formula & space group & case & method & remark & result \\
\hline
stillwellite-type PbBPO5 & - & neutral Li(i), 24-atom cell & PBEsol & - & net μ_spin per cell 1 Bohr magnetons; highest spin magnetic moment among all atomic sites 0.113 Bohr magnetons \\
Cu2HgSnTe4 (copper mercury tin telluride) & I-42m & Cr(Sn), 1 in 4 & PBEsol & - & net μ_spin per cell 2.067 Bohr magnetons; highest spin magnetic moment among all atomic sites 2.768 Bohr magnetons \\
HfTi3Cr3N7 (hafnium titanium chromium nitride) & R3m & Pb(Ti) (site 1 of 3), 16.7% Pb & HSE06 & - & net μ_spin per cell 12.94 Bohr magnetons; highest spin magnetic moment among all atomic sites 2.542 Bohr magnetons \\
Ba3VO5 (barium vanadium oxide) & I4/mcm & neutral v(Ba) (10-fold site), 36-atom cell & WC & - & net μ_spin per cell 1.971 Bohr magnetons; highest spin magnetic moment among all atomic sites 0.807 Bohr magnetons \\
gittinsite (CaZrSi2O7) & - & Bi(Si), 1 in 6 & r2SCAN & - & net μ_spin per cell 1 Bohr magnetons; highest spin magnetic moment among all atomic sites 0.285 Bohr magnetons \\
RbCrS2O8 & P-3 & H(O) (4-fold site), 1 in 24 & PBEsol & - & net μ_spin per cell 10 Bohr magnetons; highest spin magnetic moment among all atomic sites 2.751 Bohr magnetons \\
chalcopyrite AgAlS2 & I-42d & Ni(Al), 1 in 10 & r2SCAN & - & net μ_spin per cell 3 Bohr magnetons; highest spin magnetic moment among all atomic sites 1.506 Bohr magnetons \\
TiSnPt2S8 & P3m1 & P substituting for S (site 5 of 8), 1 in 32 & optPBE-vdW & doubtful & net μ_spin per cell 0.108 Bohr magnetons; highest spin magnetic moment among all atomic sites 0.013 Bohr magnetons \\
PbZrO3 (lead zirconium oxide) & Imma & Cu(Pb), 1 in 8 & PBEsol & doubtful: the moment doesn't fit the electron count, so bands are partly filled on this k-mesh & net μ_spin per cell 0.728 Bohr magnetons; highest spin magnetic moment among all atomic sites 0.374 Bohr magnetons \\
MoCoSi (molybdenum cobalt silicide) & F-43m & Pt(Co), 1 in 8 & PBEsol & - & net μ_spin per cell 0.004 Bohr magnetons; highest spin magnetic moment among all atomic sites 0.001 Bohr magnetons \\
Fr2AsCl5 & I4mm & neutral V(Cl) (site 1 of 2), 32-atom cell & N12 & - & net μ_spin per cell 1 Bohr magnetons; highest spin magnetic moment among all atomic sites 0.389 Bohr magnetons \\
Mo4SSe4Te3 & Cm & neutral Mo(Se) (site 4 of 4), 24-atom cell & r2SCAN+rVV10 & - & net μ_spin per cell 2 Bohr magnetons; highest spin magnetic moment among all atomic sites 1.872 Bohr magnetons \\
RhGaSe3 & - & Zn substituting for Ga in a sheet, 1 in 4 & vdW-DF2 & doubtful: a missing or small moment may come from starting with too little spin, or none & net μ_spin per cell 0.000 Bohr magnetons; highest spin magnetic moment among all atomic sites 0.000 Bohr magnetons \\
Li2O & Fm-3m & Sn substituting for Li, 3.12% Sn & PBEsol & - & net μ_spin per cell 0.906 Bohr magnetons; highest spin magnetic moment among all atomic sites 0.097 Bohr magnetons \\
α-BeBr2 & - & Se(Br), 5% Se & rev-vdW-DF2 & - & net μ_spin per cell 1 Bohr magnetons; highest spin magnetic moment among all atomic sites 0.475 Bohr magnetons \\
SnH2F2 & P21 & Ga(Sn), 1 in 6 & LDA & - & net μ_spin per cell 1 Bohr magnetons \\
β-HfMo2O8 & C2/c & P substituting for O (3-fold site), 1 in 32 & PBEsol & - & net μ_spin per cell 1 Bohr magnetons; highest spin magnetic moment among all atomic sites 0.371 Bohr magnetons \\
Hf2TiGeO8 & P2 & neutral V(Hf) (site 2 of 2), 36-atom cell & r2SCAN & doubtful: two programs disagree under PBEsol & net μ_spin per cell 4 Bohr magnetons \\
tetragonal LiYF4 & - & neutral V(Y), 24-atom cell & HSE06 & - & net μ_spin per cell 3 Bohr magnetons; highest spin magnetic moment among all atomic sites 0.502 Bohr magnetons \\
Sb3O4Cl & P2/c & neutral V(Sb) (3-fold site), 32-atom cell & HLE17 & - & net μ_spin per cell 1 Bohr magnetons; highest spin magnetic moment among all atomic sites 0.246 Bohr magnetons \\
BeZn3S2Se2 & Cmm2 & neutral V(Zn) (site 2 of 2), 32-atom cell & PBEsol & doubtful: the moment doesn't fit the electron count, so bands are partly filled on this k-mesh & net μ_spin per cell 0.746 Bohr magnetons; highest spin magnetic moment among all atomic sites 0.084 Bohr magnetons \\
Ag2ZnSnS3Te & P1 & I(Te), 1 in 5 & PBEsol & doubtful & net μ_spin per cell 0.235 Bohr magnetons; highest spin magnetic moment among all atomic sites 0.040 Bohr magnetons \\
Cs2TeO3 & P3 & Sb(Te), 1 in 6 & r2SCAN & - & net μ_spin per cell 1 Bohr magnetons; highest spin magnetic moment among all atomic sites 0.189 Bohr magnetons \\
Al2PAs & P1 & neutral H(i), 32-atom cell & rSCAN & doubtful: the moment doesn't fit the electron count, so bands are partly filled on this k-mesh & net μ_spin per cell 0.787 Bohr magnetons; highest spin magnetic moment among all atomic sites 0.178 Bohr magnetons \\